LaNi3ZnAl in P2/m by r²SCAN → calculated density 7.261 g cm⁻³, nearest-neighbor distance averaged over all atoms 2.579 Å, a 5.055 Å, unit-cell edge length b 4.041 Å, lattice parameter c 5.207 Å, conventional unit cell angle β 118.9 °
Rb2LiIrI4Br2 in C2/m by r²SCAN → calculated density 4.826 g cm⁻³, nearest-neighbor distance averaged over all atoms 2.790 Å, a 13.41 Å, unit-cell edge length b 7.911 Å, lattice parameter c 6.847 Å, conventional unit cell angle β 100.6 °
SrCl2 in P-3m1 by r2SCAN+D3(BJ) → calculated density 2.788 g cm⁻³, nearest-neighbor distance averaged over all atoms 2.903 Å, a 4.409 Å, mean distance between the strontium site and the 6 closest atoms 2.903 Å [experiment: SrCl2 (Fm-3m): density = 3.1 g/cm³]
Hf2ZrAu3Ag3Zn3 in Imm2 by r²SCAN → calculated density 12.38 g cm⁻³, nearest-neighbor distance averaged over all atoms 2.817 Å, a 4.614 Å, unit-cell edge length b 13.85 Å, lattice parameter c 6.545 Å, mean bond length at the Hf site for 8-fold coordination 2.818 Å